crystal	symmetry	system	functional	result
β-BeO$_2$H$_2$	-	-	DFT-HSE06	calculated E$_{gap}$ 7.48 eV
Y2Ir2Ge	Immm	(112) surface	DFT-r2SCAN	surface energy per unit area 1.26 J/m^2
Au$_3$BaGe	No. 129	-	DFT-r2SCAN	shear modulus of elasticity 22 GPa; Young modulus 59 GPa
MnBa$_2$Te$_3$	No. 62	-	r2SCAN+rVV10	density 5.41 g/cm3; ΔE vs. competing phases -18 meV per atom; energy of cohesion 4.17 eV per atom